DFT-LDA run on molybdenum rhenium sulfide (Mo3ReS8) (Imm2), (001) biaxial strain, ε = +2% finished: theoretical band gap E_g = 0.00 eV
DFT-LDA run on ordered Zn0.75Hg0.25Se (R3m) (remark: doubtful: the gap is so narrow that the bands may be crossed or inverted) finished: theoretical band gap E_g = 0.13 eV